Simulation summary

Q: What does r2SCAN, at 0 K, by one route give for ZnMgO<sub>2</sub> (P3m1)?
A: The P<sub>s</sub> is 79.6 μC/cm².

Task: estimate the r2SCAN, at 0 K, by one route result for LiNbO3-type TiZnO<sub>3</sub> (R3c).
Answer: P<sub>s</sub> 95.7 μC/cm²

Task: estimate the r2SCAN, at 0 K, by one route result for RbSbSiO<sub>5</sub> (Pna2<sub>1</sub>).
Answer: P<sub>s</sub> 11.3 μC/cm²

Task: estimate the r2SCAN+rVV10, at 0 K, by one route result for In<sub>5</sub>CuK<sub>4</sub>Se<sub>10</sub> (P-1).
Answer: P<sub>s</sub> 0 μC/cm²